Computed values

trigonal F6InKZr (P-31c) by r2SCAN shifted to the HSE06 gap => n_∞ 1.60, high-frequency dielectric constant 2.55, index of refraction n for 589 nm light 1.63, birefringence in the long-wavelength limit 0.028, birefringence (λ = 589 nm) 0.047, Abbe number 25